DFT results

[DFT-r2SCAN] AuHTh [#63], (100) slab: electron work function = 3.10 eV
[DFT-r2SCAN] CuIrO₂ [#166], (011̄2) slab, on: cation: ΔE_ads(CO) at a metal/metalloid cation site = -2.87 eV, ΔE_ads(H₂O) at a metal/metalloid cation site = -1.26 eV, adsorption energy difference (CO minus H₂O) at a metal or metalloid cation site = -1.61 eV
[DFT-r2SCAN] As₂O₆Pb [#162]: net magnetization = 0.00 μB per atom
[DFT-r2SCAN] O₃RbTi [#12]: shear elastic modulus = 27 GPa, elastic modulus (E) = 67 GPa